Calculated properties

- BeO (space group Fm3̄m, No. 225): PBE (remark: doubtful: it includes the strain energy of another functional's geometry) energy relative to wurtzite 485.7 meV/atom
- ZnO (space group F4̄3m, No. 216): r2SCAN (remark: doubtful: it includes the strain energy of another functional's geometry) energy relative to wurtzite 9.65 meV/atom
- CdS (space group P6₃/mmc, No. 194): r2SCAN (remark: doubtful: it includes the strain energy of another functional's geometry) energy relative to wurtzite 135.6 meV/atom
- CdSe (space group Fm3̄m, No. 225): PET-OMat-S (machine-learned potential) energy relative to wurtzite 142.4 meV/atom
- SiC (space group P6₃/mmc, No. 194): LDA (remark: doubtful: it includes the strain energy of another functional's geometry) energy relative to wurtzite 721.8 meV/atom
- BN (space group Fmm2, No. 42): rev-vdW-DF2 energy relative to wurtzite -14.21 meV/atom